DFT results

compound, symmetry, system, functional, remark, result
phosphosilicate glass (PSG) with P:Si = 1:8 (Si₃₂P₄O₇₄ model), -, "reaction P-O + H2O → P-OH + H-O of one molecule with one P-O bond, at one 1.58 Å bond picked for a low transition state and for a low product, with the attacked P bonded to 4 O, and the leaving O to 1 P and 1 Si at an angle of 147° to the bond", r2SCAN+rVV10, not checked against measurements; the glass is a bond-switching model, encounter complex energy relative to the infinitely separated molecule and glass -0.58 eV
"hydroxylated monoclinic HfO2(-111), with 2.3 terminal OH and 2.3 bridging OH per nm²", -, "surface Hf atom (bonded to 6 O, and to F of the adsorbate; 1.9 Å below the adsorbate-free surface's top heavy atom) beside intact adsorbed SF6, coverage 0.76 per nm²", HSE06 ΔSCF on r2SCAN+rVV10 geometries, "its lab check passed, but had no case like this; less sure for a transition metal in a compound", Hf 4f7/2 relative binding energy (substrate line set to zero) -0.08 eV
amorphous In-Ga-Zn-O (In:Ga:Zn = 1:2:1), -, "O atom (bonded to 2 In, 1 Ga and 1 Zn at 2.00 to 2.12 Å), pristine, quenched model 2", LAK on r2SCAN geometries, such values missed their lab check; a learned potential made the glass, NQCC C_Q for ¹⁷O -2.48 MHz
polar orthorhombic ZrO₂ (space group 29) with cation-site Y at 6.25% and compensating O vacancies on 1.56% of the O sublattice, -, "lattice-matched to the polar phase's (001) plane under -3% biaxial strain, own minimum-energy orientation, cation disorder from a single Zr₃₀Y₂O₆₃ SQS", r²SCAN, not checked against measurements, "energy difference from the polar Pca2_1 film, E − E_film(Pca2_1) -58.8 meV per formula unit"
isolated neutral Tc–La atom pair, -, "zero of energy at infinitely separated atoms, lowest electronic state obtained", scalar-relativistic MP2, "not checked against measurements; far from CCSD(T), as second order isn't enough", V(r = 1.5 Å) 16.34 eV; V(r = 1.6 Å) 6.454 eV; V(r = 1.8 Å) -3.464 eV; V(r = 2 Å) -4.922 eV
ordered Hf₀.₅Zr₀.₅O₂, Pc, "aluminum substitutional on hafnium, polar orthorhombic phase, Hf and Zr in alternate (001) planes, charge 0, spin 1/2, about C1 symmetry, nucleus: Al with 6 O at 1.90 to 2.00 Å, part of the defect, 1.97 Å from the atom with the most spin", HSE06, "a lower, rearranged state exists; the isotropic part lacks core polarization", aluminum-27 A-tensor principal value closest to zero -22.9 MHz; aluminum-27 A-tensor principal value ranked second by magnitude -25.6 MHz; largest-magnitude principal value of the ²⁷Al hyperfine tensor -25.9 MHz
gas-phase dissociative electron attachment e⁻ + BEt → B + C2H5⁻, -, -, r2SCAN-D4//ωB97X-D3(BJ), not checked against measurements, thermochemical threshold Eth(0 K) 3.93 eV
a-InGaZnO₄ obtained at a quenching rate of 270 K ps⁻¹, -, "O atom (bonded to 1 In, 1 Ga and 1 Zn at 1.83 to 2.13 Å), pristine, quenched model 1", HSE06 on r2SCAN geometries, such values missed their lab check; a learned potential made the glass, NQCC C_Q for ¹⁷O 5.42 MHz
α-quartz SiO2, P3221, "Cr on Si's site, in its lowest form at each charge", r²SCAN, not checked against measurements, "ΔV_rel (q = -1, EF = EV) 15.3 Å3; ΔV_rel (q = -1, EF = EC) 0.3 Å3"
pseudomorphic Pb film on Nb(100), -, 3-layer film, r2SCAN+rVV10, -, "Φ 3.86 eV; closest film–substrate contact to Nb, first film layer 3.05 angstrom; Bader charge per atom in the first layer -0.34 e; magnitude of the topmost atomic layer's Hirshfeld magnetic moment per atom (spin only) 0.00 μ_B"
Cu2As, P4/nmm, r2SCAN structure, r2SCAN + SOC, -, vF (Fermi-surface average) 8.37 ×10⁵ m/s
"Ge(111), with one H on each top Ge atom", -, "etch step (*Ge)3GeH + HBr(g) → (*Ge)2GeHBr + *GeH (HBr breaking the Ge-Ge back bond), 1.25 nm² cell", transition-state theory on rev-vdW-DF2//r2SCAN+rVV10, r2SCAN+rVV10 missed its lab check on barriers, log10 of the rate of passage through the TS in s⁻¹ per free site from the gas-phase reactant at 1 Torr and 25 °C -18.5; log10 of the rate of passage through the TS in s⁻¹ per free site from the gas-phase reactant at 1 Torr and 250 °C -9.2; log10 of the rate of passage through the TS in s⁻¹ per free site from the gas-phase reactant at 1 Torr and 600 °C -4.1; log base 10 of the per-second reaction rate constant of the adsorbed species at 25 °C -11.4; log base 10 of the per-second reaction rate constant of the adsorbed species at 250 °C -1.2